First-principles data

Calculations on Fe₂Co₃ (R-3m, rhombohedral) with r²SCAN yield a theoretical density of 8.48 g/cm^3, a decomposition energy (negative if stable) of 82 meV atom⁻¹, a cohesive energy of 4.80 eV per atom and an electronic DOS g(EF) of 0.74 per eV per atom.
Calculations on MnFe₃Si (R3m, rhombohedral) with r²SCAN yield a theoretical density of 7.21 g/cm^3, a cohesive energy of 4.50 eV per atom and an electronic DOS g(EF) of 0.718 per eV per atom.
Calculations on MnTiI2Cl2 (P-3m1) with r2SCAN+U+rVV10 yield a theoretical density of 4.18 g/cm^3 and a decomposition energy (negative if stable) of 86 meV atom⁻¹.
With r²SCAN, we obtain for NbN (P-6m2, hexagonal) a theoretical density of 8.23 g/cm^3, a cohesive energy of 6.82 eV per atom and an electronic DOS g(EF) of 0.293 per eV per atom. When NbN (fcc, Fm-3m) is measured, the density is 8.47 g/cm³. When NbN (phase not stated) is measured, the cohesive energy is 347 kcal/mol, or 7.52 eV per atom.